At the DFT-HSE06 level, a Bi atom occupying an As lattice site (site 6 of 7) in ordered Ga0.625Al0.375P0.125As0.875 [P1, No. 1] (1 of 14 replaced) (remark: doubtful: it includes the strain energy of another functional's geometry) shows a substitution energy of 1.61 eV.
At the DFT-r2SCAN level, Cu1 Mo1 O4 [C2/c, No. 15] shows a calculated energy gap of 0.54 eV.
At the PET-MAD-S 1.6 (machine-learned potential) level, ordered Sr0.5Ca0.5TiF6 [R-3m, No. 166] (remark: doubtful: the cell is unstable against strain in DFT) shows an elastic tensor component C11 of 90.18 GPa, an elastic tensor component C12 of 75.56 GPa, an elastic tensor component C13 of 42.41 GPa, an elastic tensor component C33 of 127.4 GPa and an elastic tensor component C44 of 12.43 GPa.
According to HISS, a thin (311)-oriented layer of Ir1 Sn2 (≈8 Å thick, Sn → Ga substitution at the outermost Sn sites) has a N(E) within ~0.2 eV of E_F of 0.420 states/eV per atom.
According to DFT (LDA), AuBi2F12 [P-1] has a N(E) within ~0.4 eV of E_F of 0.210 states/eV per atom.
At the DFT-HSE06 level, Al1 As1 In5 P3 Sb2 [Pm, No. 6] (remark: doubtful: it includes the strain energy of another functional's geometry) shows a formation energy referenced to the Pm phases of In5AlP4Sb2 and In5AlAs4Sb2 of -0.628 meV per atom.
At the DFT-r2SCAN level, the (1 1 0) Hf1 Mg3 Ni4 surface [P4/mmm, No. 123] (film thickness 6.5 Å) shows an average nearest-neighbor distance ⟨d_NN⟩ of 2.568 Å, a distance between the top and bottom atomic planes of the slab of 4.536 Å and a min. internuclear distance of 2.473 Å.
At the DFT-HSE06 level, Lu1 Na1 S1 Se1 [P2/m, No. 10] shows a calculated energy gap of 2.95 eV.
According to DFT-r2SCAN, Co1 Fe5 Pt4 [Pmmm, No. 47] has an aggregate compressional wave velocity V_P of 4.743 km s⁻¹, a polycrystalline shear wave velocity of 2.322 km s⁻¹ and a Debye characteristic temperature from elastic data of 326.2 K.
According to r2SCAN+rVV10, a Ga atom occupying a Sn lattice site in O4 Sn1 Sr2 [Cmce, No. 64] (1 of 4 replaced) has a net spin magnetization integrated over the cell of 1 μB and a largest local magnetic moment (spin contribution) of 0.216 μB.
According to DFT-PBEsol, HgZn3Se2Te2 [P3m1] has a calculated HOMO-LUMO energy gap ΔE_HL of 0.000 eV.
At the DFT-HSE06 level, the (0 0 1) Br2 Ge1 I2 Rb2 surface [I4/mmm, No. 139] (film thickness 9.1 Å) shows a surface energy per unit area of 0.06 J/m2.